PdS₆I₂ [P1̄] | r²SCAN+rVV10 | volume: 25.8 A^3/atom